We ran GGA-PBEsol on Pb3Sn2O7 (space group I4/mmm) (at 5 GPa) and found that its volume change is -3.249 %.

We ran GGA-PBE on tetragonal Fe2PtPd (space group P4/mmm) (spins alternating (110) planes) (remark: doubtful: it includes the strain energy of another functional's geometry) and found that its energy difference E − E(FM start) is 73.42 meV per Fe atom.

We ran GGA-PBE on orthorhombic GaSc3N4 (space group Pmm2) (at 4 GPa) and found that its cell parameter a is 3.594 Å, its b-axis length is 4.485 Å, its unit-cell edge length c is 6.330 Å, its theoretical density is 4.241 g cm⁻³, its ⟨d_NN⟩ is 2.065 Å and its shortest Sc–neighbor distance in the first coordination shell is 2.057 Å.

We ran GGA-PBE on tetragonal Ru2GeSi (space group P4/mmm) (-2% biaxial strain in the (110) plane) (remark: doubtful) and found that its average electron speed at the Fermi level is 7.607 10⁵ m/s.